Task: estimate the r2SCAN result for Ca2Zn (I4/mmm).
Answer: elastic constant (C11) 53.1 GPa, elastic constant (C12) 12.7 GPa, elastic constant (C13) 16.7 GPa, elastic constant (C33) 41.7 GPa, elastic constant (C44) 18.9 GPa and elastic constant (C66) 20.4 GPa